DFT results

* Mo2W2S7Se (space group P3m1, No. 156), vanadium substitutional on Mo (next to 3 S and 3 Se), doped with 25% vanadium: optB86b-vdW+U total spin moment per cell 0.961 μB, highest spin moment of any atom 1.088 μB
* LiH2N (space group C2, No. 5), neutral vacant H site (Va_H) (site 2 of 2), 32-atom host supercell: r2SCAN meta-GGA total spin moment per cell 1 μB
* Sb2SSeI2 (space group Pmn2_1, No. 31), neutral interstitial H (H_i), 24-atom host supercell: PBE+D3(BJ) total spin moment per cell 0.989 μB, highest spin moment of any atom 0.252 μB
* ordered AlP0.6As0.4 (space group R3m, No. 160), Ge substitutional on As (Ge_As) (site 1 of 2), substituted fraction x = 1/8: DFT (PBEsol) (remark: doubtful: the moment doesn't fit the electron count, so bands are partly filled on this k-mesh) total spin moment per cell 0.556 μB, highest spin moment of any atom 0.124 μB
* AlIn2ScN4 (space group C2/m, No. 12), neutral N self-interstitial (N_i), 32-atom host supercell: r2SCAN meta-GGA total spin moment per cell 1 μB, highest spin moment of any atom 0.277 μB
* MnS (space group R-3m), neutral S vacancy, 28-atom cell: DFT (PBE) total spin moment per cell 0.000 μB, highest spin moment of any atom 3.974 μB
* LiNaClBr (space group R3m), Se substituting for Br, under -1.5% of biaxial strain in the (0001) plane, 1 in 7: DFT (PBEsol) total spin moment per cell 1 μB, highest spin moment of any atom 0.799 μB
* ordered Al0.5Ga0.5P (space group P3m1, No. 156), neutral vacant Ga site (Va_Ga) (site 2 of 2), 32-atom host supercell: PBE+D3 (remark: doubtful: the moment doesn't fit the electron count, so bands are partly filled on this k-mesh) total spin moment per cell 1.111 μB, highest spin moment of any atom 0.473 μB
* ordered Ge0.25Si0.75 (space group P3m1, No. 156), P substitutional on Si (P_Si) (site 6 of 9), doped with 2.78% phosphorus: DFT-LDA (remark: doubtful: the moment doesn't fit the electron count, so bands are partly filled on this k-mesh) total spin moment per cell 0.539 μB, highest spin moment of any atom 0.056 μB
* BaSrTi2O6 (space group P4mm), neutral O vacancy (site 3 of 4), 30-atom cell: DFT (PBE) (remark: doubtful: the moment doesn't fit the electron count, so bands are partly filled on this k-mesh) total spin moment per cell 1.412 μB, highest spin moment of any atom 0.152 μB
* AsPS3 (space group P2_1/c, No. 14), neutral vacant P site (Va_P), 40-atom host supercell: PBE+D3(BJ) total spin moment per cell 1 μB, highest spin moment of any atom 0.284 μB
* MnCdTe2 (space group Cm, No. 8), neutral vacant Te site (Va_Te) (next to 1 Cd and 3 Mn), 32-atom host supercell: DFT-LDA total spin moment per cell 0.000 μB, highest spin moment of any atom 4.559 μB